Simulation summary

Formula & Space group & System & Functional & Ionization energy [eV] & experimental value \\
\hline
Ca4HfN4 & P-1 & (2-21) surface, ending in CaN (out of Ca4HfN4) over Ca3HfN3 (out of Ca4HfN4) and Ca4HfN4, from the bulk band edges & DFT-HSE06 & 3.40 & - \\
SiO$_2$ (110) & Cc & O termination above SiO, from the bulk band edges & DFT-r2SCAN & 11.05 & SiO2 (amorphous): ionisation energy = 9.4 eV \\
MnSiF$_6$ (0001) & R$\bar{3}$ & half a plane of Mn termination above 3 F, from the bulk band edges & r2SCAN+U & 8.61 & - \\
SrAl12O19 & P63/mmc & (10-12) surface, ending in O (out of AlO) over half a plane of Al, AlO, O, 3 Al, Al2O8, O, 5 O, Sr, Al (out of AlO) and Al3O2, from the bulk band edges & DFT-r2SCAN & 6.48 & - \\